## β-Si3N4(0001) with 6.0 NH2 and 6.0 NH per nm², Sb atom (in C4H10O2Sb; bonded to 2 O, and to N of the surface) of the adsorbed product of the step N-H* + Sb(OEt)3 → N-Sb(OEt)2* + EtOH, coverage 0.67 per nm²
r2SCAN ΔSCF on r2SCAN+rVV10 geometries results
remark: not checked against measurements; the product may have lower forms; less sure, as electrons probably drifted into a level that the hole pulls down
core-level Sb 3d5/2 binding-energy shift (relative to Sb bonded to 3 O in gaseous Sb(OEt)3): -1.85 eV
final-state (screening) part of the Sb 3d5/2 shift (relative to Sb bonded to 3 O in gaseous Sb(OEt)3): -1.13 eV